Task: estimate the DFT (r2SCAN) result for the recoil ejection of F from the surface of (100) germanium substrate, originally bare with buckled dimers in a p(2×2) pattern, that has taken up 1.6 × 10¹⁴ F atoms cm⁻² (kick along the outward normal to the F atom, which has 1 F-Ge bond to the surface and is outermost, 1.28 nm² cell at 0 K) (remark: this method missed its lab check on differences between elements' cohesive energies).
Answer: frozen-atom removal energy (to take neutral F far away with every atom frozen) 4.80 eV

Q: What does RPBE on r2SCAN geometries give for the recoil ejection of RuO from the surface of initially bare Ru(10-10), then modified (added O: 13.1 per nm²) (kick along the outward normal to the group RuO as a whole with ligands that it shared with its neighbours, which has 8 Ru-Ru, 2 Ru-O and 2 O-Ru bonds to the surface and whose Ru lies 1.59 Å below the highest atom, 0.92 nm² cell at 0 K) (remark: the same calculation in r2SCAN missed its lab check on differences between elements' cohesive energies)?
A: The frozen-atom removal energy (to take neutral RuO far away with every atom frozen) is 7.54 eV.

Q: What does RPBE on r2SCAN geometries give for the recoil ejection of MoO from the surface of Mo(110), with half a layer of O in threefold hollows (2×1), then modified (added F: 7.2 per nm²) (kick along the outward normal to the group MoO as a whole with ligands that it shared with its neighbours, which has 10 Mo-Mo, 1 Mo-F, 1 Mo-O and 2 O-Mo bonds to the surface and whose Mo lies 1.42 Å below the highest atom, 1.12 nm² cell at 0 K) (remark: the same calculation in r2SCAN missed its lab check on differences between elements' cohesive energies)?
A: The frozen-atom removal energy (to take neutral MoO far away with every atom frozen) is 9.22 eV.

Q: What does DFT (r2SCAN) give for the recoil ejection of O from the surface of initially clean Al(110) with 8.9 O atoms added per nm² (kick along the outward normal to the O atom, which has 2 O-Al bonds to the surface and is outermost, 0.90 nm² cell at 0 K) (remark: this method missed its lab check on differences between elements' cohesive energies)?
A: The frozen-atom removal energy (to take neutral O far away with every atom frozen) is 8.65 eV.

Task: estimate the r2SCAN+rVV10 on r2SCAN geometries result for the recoil ejection of F from the surface of (100)-oriented Si (2×1 reconstruction, starting termination of one H per dimer atom, subsequent HF uptake of 2.5 nm⁻²) (kick along the outward normal to the F atom, which has 1 F-Si bond to the surface and is outermost, 1.18 nm² cell at 0 K) (remark: the same calculation in r2SCAN missed its lab check on differences between elements' cohesive energies).
Answer: frozen-atom removal energy (to take neutral F far away with every atom frozen) 6.69 eV

Q: What does PBEsol on r2SCAN geometries give for the recoil ejection of CuF from the surface of initially clean Cu(111) with 6.1 F atoms added per nm² (kick along the outward normal to the group CuF as a whole with ligands that it shared with its neighbours, which has 9 Cu-Cu and 2 F-Cu bonds to the surface and whose Cu lies 1.44 Å below the highest atom, 0.66 nm² cell at 0 K) (remark: the same calculation in r2SCAN missed its lab check on differences between elements' cohesive energies)?
A: The frozen-atom removal energy (to take neutral CuF far away with every atom frozen) is 5.06 eV.

Q: What does RPBE on r2SCAN geometries give for the recoil ejection of MgF from the surface of MgO(100) after 0.7 per nm² O-to-2 F replacements on the bare surface (kick along the outward normal to the group MgF as a whole with ligands that it shared with its neighbours, which has 4 Mg-O, 1 Mg-F and 1 F-Mg bonds to the surface and whose Mg lies 1.41 Å below the highest atom, 1.41 nm² cell at 0 K) (remark: not checked against measurements)?
A: The frozen-atom removal energy (to take neutral MgF far away with every atom frozen) is 7.66 eV.

Task: estimate the PBEsol on r2SCAN geometries result for the recoil ejection of F from the surface of monoclinic-phase HfO2 (-111), bare, then loaded with HF at 0.8 per square nanometre (kick along the outward normal to the F atom, which has 2 F-Hf bonds to the surface and lies 0.81 Å below the highest atom, 1.31 nm² cell at 0 K) (remark: not checked against measurements).
Answer: frozen-atom removal energy (to take neutral F far away with every atom frozen) 7.73 eV

Q: What does DFT (r2SCAN) give for the recoil ejection of F from the surface of α-cristobalite SiO2(101) with 4.9 nm⁻² of single (non-geminal) silanols and 0.6 nm⁻² of added HF (kick along the outward normal to the F atom, which has 1 F-Si bond to the surface and lies 1.62 Å below the highest atom, 1.63 nm² cell at 0 K) (remark: not checked against measurements)?
A: The frozen-atom removal energy (to take neutral F far away with every atom frozen) is 7.15 eV.

Q: What does RPBE on r2SCAN geometries give for the recoil ejection of GeHSiCl3 from the surface of Si0.5Ge0.5(100)-(2×1), with one H on each dimer atom, then modified (added HCl: 3.3 per nm²) (kick along the outward normal to the group GeHSiCl3 as a whole, which has 1 Ge-Ge and 1 Ge-Si bonds to the surface and whose Ge lies 3.46 Å below the highest atom, 1.22 nm² cell at 0 K) (remark: not checked against measurements)?
A: The frozen-atom removal energy (to take neutral GeHSiCl3 far away with every atom frozen) is 3.16 eV.

Q: What does PBEsol on r2SCAN geometries give for the recoil ejection of Zn from the surface of hexagonal (wurtzite) ZnO(10-10), starting from the bare surface, with 2 F in place of O at 0.7 per nm² (kick along the outward normal to the Zn atom, which has 2 Zn-O and 2 Zn-F bonds to the surface and lies 1.36 Å below the highest atom, 1.34 nm² cell at 0 K) (remark: not checked against measurements)?
A: The frozen-atom removal energy (to take neutral Zn far away with every atom frozen) is 7.13 eV.

Task: estimate the RPBE on r2SCAN geometries result for the recoil ejection of O from the surface of bare bixbyite In2O3(111) (kick along the outward normal to the O atom, which has 3 O-In bonds to the surface and is outermost, 1.78 nm² cell at 0 K) (remark: not checked against measurements; not converged with the k-mesh).
Answer: frozen-atom removal energy (to take neutral O far away with every atom frozen) 5.28 eV